Computed values

1. rhombohedral Mo$_{3}$N$_{2}$ in R$\bar{3}$c: PET-OMAD-S (machine-learned potential) (remark: without LO-TO splitting) highest optical phonon frequency at Γ 635 cm⁻¹
2. Cs4Cu3AgO4 in Fmm2: DFT-LDA ΔH$_{mix}$ relative to CsAgO (I4/mmm) and CsCuO (I4/mmm) -1.617 meV per atom
3. rhombohedral SnZrO$_{3}$ in R$\bar{3}$, nanosheet, 1 ML: rVV10 cleavage energy E$_{cl}$ 0.31 J/m^2
4. orthorhombic TaNb$_{2}$WSe$_{8}$ in Pmm2, Ta$_{i}^{0}$, supercell of 24 atoms: r²SCAN+D3(BJ) density of states within about 0.4 eV of the Fermi energy 0.284 states/eV per atom
5. cubic TaAl$_{7}$ in Fm$\bar{3}$m: DFT (PBEsol) density of states within about 0.4 eV of the Fermi energy 0.613 states/eV per atom
6. orthorhombic HfNiGe$_{2}$ in Pmn2$_{1}$, (100) surface, 7.8 Å thick film: BLYP (remark: doubtful: it includes the strain energy of another functional's geometry) γ$_{surf}$ 0.76 J/m^2
7. tetragonal ZrRuPdGa in I$\bar{4}$m2, (100) surface, 6.3 Å thick film: r2SCAN meta-GGA mean distance to the closest neighbouring atom 2.654 Å, film thickness measured between the outermost atomic centers 4.429 Å, smallest interatomic separation 2.601 Å
8. rhombohedral PbAt$_{2}$ in R$\bar{3}$m, nanosheet, N = 3 layers: rVV10 calculated VBM–CBM gap 1.57 eV
9. hexagonal NbMoSe$_{2}$Te$_{2}$ in P$\bar{6}$m2, Br$_{Te}$, 1/8 substitution: DFT-LDA (remark: doubtful: the cells may differ in a second way, such as a distortion that only some of them made, so their differences needn't come from the stated change) density of states within about 0.4 eV of the Fermi energy 0.403 states/eV per atom
10. BaPdSiGe2 in Fmm2: BEEF-vdW density of states within about 0.4 eV of the Fermi energy 0.380 states/eV per atom
11. Zn2SnGeN4 in Pc: PET-OMat-S+D3(BJ) (machine-learned potential) VRH shear modulus G 79.08 GPa, E$_{Hill}$ 202.6 GPa, highest Γ-point phonon frequency of the simulation cell 703.2 cm⁻¹, ΔH$_{mix}$ relative to ZnGeN$_{2}$ (Pna21) and ZnSnN$_{2}$ (Pna21) 3.388 meV per atom, Poisson's ratio (Voigt–Reuss–Hill average) 0.281, longitudinal sound velocity v$_{l}$ (polycrystalline) 6.433 km s⁻¹
12. orthorhombic CuIn$_{2}$SbSe$_{2}$ in F222: HSE12s calculated VBM–CBM gap 0.33 eV
13. orthorhombic ordered Sn$_{0.5}$Ge$_{0.5}$Te in Fdd2, (100) surface, 19.4 Å thick film: HSE06 hybrid DFT calculated VBM–CBM gap 0.56 eV
14. tetragonal NbPt$_{8}$ in I4/mmm, (001) surface, 7.8 Å thick film: r²SCAN+SOC work function Φ 5.25 eV
15. chalcopyrite CdSnAs$_{2}$, In$_{Cd}$, with 12.5% indium: DFT (PBEsol) unit cell dimension a 6.175 Å, lattice parameter c 11.86 Å, ⟨d⟩ from the doped site to its 4 NNs 2.669 Å, ΔV/V (per-atom volumes) 1.135 %
16. monoclinic V$_{5}$Mo$_{7}$ in C2/m: r²SCAN+SOC (remark: doubtful: it includes the strain energy of another functional's geometry) E$_{form}$ -0.12 eV atom⁻¹